Computed values

Formula; Space group; System; experiment; Method; Remark; Result
FeGeSi; Ima2; +1.8% [001]/[100] shear strain; -; GGA-PBE; -; "DOS near E_F (about ±0.2 eV) 0.442 states/eV per atom; spin polarization near E_F -25.70 %; maximum site-projected spin moment 1.129 μB; energy difference ΔE with respect to the unstrained lattice 0.930 meV per atom; shear stress τ 1.255 GPa"
Pb3Zn3TeS2Se3; P31m; on the lattice of Hg3Zn3TeS2Se3; -; HSE06@PBE; -; calculated direct band gap 1.274 eV
In3GaSe3S; -; nanosheet, +2.4% in-plane biaxial strain; -; SevenNet-0 (machine-learned potential); -; "energy difference ΔE with respect to the unstrained lattice 7.733 meV per atom; mean in-plane 2D stress (positive = tensile) 1.435 N/m"
Hf2ZrSe4Te2; C2/m; (100) in-plane biaxial strain of +3%; -; GGA-PBE; doubtful; DOS near E_F (about ±0.2 eV) 0.105 states/eV per atom
In2Al4N3Sb3; P3m1; at p = 2 GPa; -; rVV10; -; volume per atom 19.2 Å³ per atom
TiO2 (titanium(IV) oxide); P4_2/nmc; -; TiO2 (anatase, I41/amd): electron mass 1 m_e (smallest effective mass, slightly oxygen-deficient); r²SCAN; -; effective mass of electrons 0.79 m₀
TiSi2O6; C2; -1% uniaxial strain along [010]; -; rigid-ion Morse (force field); -; volume per atom 14.2 Å³ per atom
ZnNiO2; R-3m; -; -; GGA-PBEsol; doubtful: it includes the strain energy of another functional's geometry; formation energy per atom -0.97 eV/atom
hexagonal vanadium diboride; -; (0001) in-plane biaxial strain of -3%; -; GGA-PBE; without LO-TO splitting; highest Γ-point phonon frequency 1031 cm-1
MgB12C2; R-3m; -; -; GGA-PBEsol; doubtful; "c 12.81 angstrom; avg. NN distance at the Mg site (2 neighbors) 1.937 angstrom"
AgAl; R-3m; CuPt-type before relaxation; -; r²SCAN; -; "density ρ 6.824 g/cc; mean nearest-neighbour (NN) spacing 2.789 angstrom; a 2.920 angstrom; c 13.33 angstrom; smallest separation between any silver atom and another atom 2.789 angstrom"
TiSiO4 (titanium orthosilicate); P-3m1; -; -; r²SCAN; -; volume per atom 20.2 Å³ per atom
MnBi2Se2Te2; R3m; (0001) in-plane biaxial strain of +1%; -; PBE+D3(BJ); -; "a 4.204 angstrom; c 38.56 angstrom; density ρ 7.480 g/cc; mean nearest-neighbour (NN) spacing 2.877 angstrom; d_min(Bi–first shell) 2.876 angstrom; largest Bi–ligand distance in the first coordination shell 3.224 angstrom"
tetragonal barium titanium oxide; -; +1.5% (001) biaxial strain, out-of-plane dimension fixed; -; GGA-PBEsol; -; "energy difference ΔE with respect to the unstrained lattice 6.564 meV per atom; average in-plane stress (σ_xx + σ_yy)/2 (tensile > 0) 5.715 GPa"
Cu2InAlO4; P-3m1; -; -; MACE-MPA-0+D3(BJ) (machine-learned potential); without LO-TO splitting; highest Γ-point phonon frequency 732 cm-1
LaLuAl2O6; I-42m; uniaxial strain ε = +3.6% along [001]; -; GGA-PBE; -; "a 5.232 angstrom; c 7.835 angstrom; density ρ 7.183 g/cc; mean nearest-neighbour (NN) spacing 2.019 angstrom; d_min(Al–first shell) 1.904 angstrom; largest Al–ligand distance in the first coordination shell 1.959 angstrom"